Calculated properties

crystal & space group & system & functional & result \\
\hline
Fe$_2$CoNi(100) & I$\bar{4}$m2, no. 119 & 3.5 Å thick film & PBE & mean nearest-neighbor separation 2.362 angstrom; distance between the top and bottom atomic planes of the slab 1.921 angstrom; minimum interatomic distance 2.348 angstrom \\
ordered Ga$_{0.8}$Al$_{0.2}$As(010) & Cm, no. 8 & 4.1 Å thick film & PBE & mean nearest-neighbor separation 2.434 angstrom; distance between the top and bottom atomic planes of the slab 2.562 angstrom; minimum interatomic distance 2.423 angstrom \\
LiAgSe(100) & P2$_1$, no. 4 & 4.1 Å thick film & PBEsol & mean nearest-neighbor separation 2.507 angstrom; distance between the top and bottom atomic planes of the slab 3.264 angstrom; minimum interatomic distance 2.470 angstrom \\
WMo$_2$(11$\bar{2}$0) & P$\bar{3}$m1, no. 164 & 6.7 Å thick film & PBE & mean nearest-neighbor separation 2.676 angstrom; distance between the top and bottom atomic planes of the slab 4.330 angstrom; minimum interatomic distance 2.671 angstrom \\
Cd$_2$AsI & P3m1, no. 156 & isolated sheet, 3-layer stack & PBE+D3(BJ) & mean nearest-neighbor separation 2.687 angstrom; vertical height h between the lowest and highest atoms 19.32 angstrom; average layer spacing d$_{avg}$ 7.585 angstrom \\
hcp Cd & P63/mmc & (0001) surface, 10.6 Å film & PBEsol & mean nearest-neighbor separation 2.994 angstrom; distance between the top and bottom atomic planes of the slab 7.931 angstrom; minimum interatomic distance 2.994 angstrom \\
TaVC$_2$(110) & P4/mmm, no. 123 & 4.4 Å thick film & PBE & mean nearest-neighbor separation 2.072 angstrom; distance between the top and bottom atomic planes of the slab 2.210 angstrom; minimum interatomic distance 2.032 angstrom \\
ZrSnS$_4$ & P2/m, no. 10 & isolated sheet, 2-layer stack & PBE+D3(BJ) & mean nearest-neighbor separation 2.557 angstrom; vertical height h between the lowest and highest atoms 8.745 angstrom; average layer spacing d$_{avg}$ 5.791 angstrom \\